Calculated properties

crystal & symmetry & case & functional & defect formation enthalpy ΔHf [eV] \\
\hline
monoclinic AgCu2 & Cm, monoclinic & Cu_Ag^× defect (site 1 of 3), 36-atom host supercell, Cu-rich regime & r2SCAN+D3(BJ) & 0.38 \\
triclinic Ca3Au8Si3 & P-1, triclinic & v_Si^× defect (5-fold site), 28-atom supercell, referenced to the pure elements & PBEsol & 1.05 \\